* Ru(C2H4)Cp(CO)2 adsorbed on Ru(0001): r²SCAN+rVV10//rev-vdW-DF2 (remark: the same calculation in rev-vdW-DF2 missed its lab check) E_form using solid Ru and CH4, H2O and H2 gases as references 8.29 eV
* *CH3NH → *CH2NH + *H on Mo3Si(110) (Si-terminated): harmonic transition-state theory on optB88-vdW//rev-vdW-DF2 (remark: the same calculation in rev-vdW-DF2 missed its lab check on barriers) log10 of the forward rate constant in s⁻¹ at 200 °C 1.7, log10 of the forward rate constant in s⁻¹ at 300 °C 3.6, log10 of the forward rate constant in s⁻¹ at 400 °C 4.9, log10 k_b (s⁻¹ per site, unit coverages) at 300 °C 9.6
* antipolar Pbca-Hf0.5Zr0.5O2 with 6.25% of the host cations replaced by titanium, in-plane cell vectors of the polar phase's (111) plane scaled by +2% biaxial strain, own orientation of lowest energy, one special quasi-random Hf15Zr15Ti2O64 cell: HSE06 on r²SCAN+rVV10 geometries (remark: not checked against measurements) theoretical energy band gap (counting any defect levels) 4.52 eV
* amorphous oxide with a metal composition of In:Ga:Zn = 3:1:2, O atom (bonded to 2 In and 1 Zn; 3.23 Å from the defect) at interstitial H (charge +1; as a hydroxyl; nearest metals Zn at 2.3 Å, Zn at 2.3 Å, Zn at 2.5 Å, In at 2.6 Å and In at 2.7 Å): HSE06 on r²SCAN geometries (remark: such values missed their lab check; a learned potential made the glass) oxygen-17 quadrupolar coupling C_Q 4.88 MHz
* gallium-doped Hf0.5Zr0.5O2 in the polar Pca2_1 phase, Ga on 6.25% of cation sites with compensating V_O on 1.56% of O sites, zero stress, single Hf15Zr15Ga2O63 SQS, homogeneous polarization switching via the tetragonal phase: LDA (remark: the same calculation in r2SCAN+rVV10 missed its lab check; the tetragonal structure is distorted; real films switch at far lower fields) intrinsic coercive field from the maximum slope of the switching path, forward 7.8 MV/cm, intrinsic coercive field for backward switching, from the steepest slope of the energy path 5.3 MV/cm
* hydroxylated m-ZrO2(-111) with 4.5 × 10¹⁴ bridging OH/cm², reaction C4H12NOSi* + H* → C4H13NOSi at a full inhibitor layer of bis(dimethylamino)dimethylsilane (bound by SiMe2(NMe2)2 + H* → SiC4H12N* + C2H7N; 2.3 per nm²), lateral cell area: 1.33 nm²: rev-vdW-DF2//r²SCAN+rVV10 (remark: r2SCAN+rVV10 missed its lab check on layers' densities and losses) activation energy 0.65 eV, E_rxn, adsorbed final state 0.65 eV, reaction energy ΔE, products fully separated 2.16 eV, byproduct desorption energy, E_des 1.51 eV
* neutral Ar atom interacting with a neutral Hf atom in vacuum, lowest state identified, atoms colliding head-on, vs. initial relative kinetic energy: scalar-relativistic MP2 (remark: not checked against measurements) minimum approach distance at an energy of 300 eV 0.829 Å, minimum approach distance at an energy of 1000 eV 0.591 Å
* the gas-phase ion-pair formation e⁻ + InH(NMe2)2 → In(NMe2)2⁺ + H⁻ + e⁻: PBE0-D3(BJ)//ωB97X-D3(BJ) (remark: not checked against measurements; a ground state's spin is unsure) E_th (thermochemical, 0 K) 8.62 eV
* substitutional nitrogen impurity (N_O) in amorphous In-Ga-Zn-O of composition In:Ga:Zn = 1:1:2, O site originally coordinated by two Ga at 1.86 and 1.88 Å and one Zn at 1.99 Å: HSE06 (relaxed in HSE06) (remark: a learned potential made the glass; not checked against measurements, and a related check on crystals missed; one site in one model) energy change on filling the oxygen vacancy from ½N2 (charge 0 before and -1 after, Fermi level at the conduction band edge, negative if favourable) -0.03 eV, energy change on filling the oxygen vacancy from ½N2 (charge +2 before and -1 after, Fermi level at the conduction band edge, negative if favourable) -0.77 eV
* [Ge(OH)3(H2O)2]⁺ dissolved in water, singlet, trigonal-bipyramidal structure: B3LYP-D4/C-PCM with no outer waters O–H bond length for the most positively charged H 0.975 Å, zero-point energy 241.9 kJ mol⁻¹, co-ordination number of the germanium centre 5
* reaction 3 NiSi(s) + Ni(PF3)4(g) → 2/3 Ni5P4(s) + 2/3 NiP2(s) + 3 SiF4(g): r²SCAN+rVV10//rev-vdW-DF2 (remark: this method missed its lab check, putting depositions too far uphill) electronic reaction energy ΔE_r -9.40 eV, reaction free energy at 200 °C with each gas at 1 bar -10.64 eV, reaction free energy at 300 °C with each gas at 1 bar -10.87 eV, reaction free energy at 400 °C with each gas at 1 bar -11.10 eV
* *MoO(C2H5)Cl2 + *H → *MoOCl2 + *C2H6 on Mo(110): optB88-vdW//rev-vdW-DF2 (remark: this method puts whole depositions too far uphill) surface reaction energy ΔE, each adsorbate in its own cell 0.34 eV
* a-InGaZnO4 (cooling rate 270 K/ps), O atom (bonded to 1 Ga and 3 Zn; 3.07 Å from the defect) at an O vacancy (charge +2; the missing O was bonded to 1 In, 1 Ga and 2 Zn; nearest metals In at 2.2 Å, Ga at 2.4 Å, Zn at 2.4 Å, Zn at 2.5 Å and In at 3.6 Å): r2SCAN (remark: such values missed their lab check; a learned potential made the glass; the sign means little, as η is near 1) oxygen-17 quadrupolar coupling C_Q -3.03 MHz, electric-field-gradient (EFG) asymmetry η 0.94
* defect complex of an oxygen vacancy and an added sulfur atom near the a-Al2O3/a-In3GaZn2O8 heterointerface, 0.4 Å from interface 1 on the amorphous Al2O3 side: HSE06 (remark: one site in one model; a metastable level; the passivant doesn't stay bonded at the defect; its depth differs with its charge; this method missed its lab check) +4/+3 trap level above the valence band edge of amorphous In3GaZn2O8 2.09 eV
* gaseous Co(mmp)2, mmp: 1-methoxy-2-methyl-2-propoxo: ωB97M-V//PBE0-D3(BJ) (remark: a ground state's spin is unsure) multiplicity (2S + 1) of the ground state 4
* ZnO (P63mc) with Lu on 2.78% of the Zn sites (1.2×10²¹ cm⁻³), periodic array of neutral dopants, at the undoped r2SCAN lattice, no spin-orbit coupling: r2SCAN (remark: the same calculation in HSE06 missed its lab check) E_F − E_VBM 2.453 eV, shift of the absorption edge to higher energy 1.358 eV, electron conductivity effective mass 0.470 m_e, unscreened plasma energy ħω_p 1.86 eV